Calculated properties

The C–B complex ($\mathrm{C_{N}}$–$\mathrm{B_{N}}$) in h-boron nitride (P6$_3$/mmc) (at the experimental lattice parameters, charge state +1) was studied in r2SCAN meta-GGA, where its Bader charge of one B atom 0.8 Å from the defect center equals -0.12 e, its Bader charge of one B atom 1.3 Å from the defect center equals 1.61 e, its Bader charge of one B atom 1.9 Å from the defect center equals 2.16 e, its Bader charge of one B atom 2.0 Å from the defect center equals 1.95 e, its Bader charge of one N atom 2.3 Å from the defect center equals -2.22 e and its Bader charge of one B atom 2.5 Å from the defect center equals 2.10 e.